1. YAl, (001) thin film, about 11 Å thick, with Ga for the outermost Al: DFT-LDA DOS within ~0.2 eV of E_F 0.835 states/eV per atom